| Crystal | Symmetry | Functional | Remark | Energy relative to the composition-weighted average of K<sub>2</sub>NiSe<sub>2</sub> and K<sub>2</sub>ZnSe<sub>2</sub> in their Immm forms [meV/atom] |
|---|---|---|---|---|
| K4ZnNiSe4 | C2/m | DFT (PBEsol) | doubtful: the cell and its end members may not have kept one structure | -0.897 |